First-principles data

Formula	Space group	Theory	Formation enthalpy [eV/atom]
AlCs<sub>2</sub>H<sub>5</sub>	P4/mmm	HSE	-0.26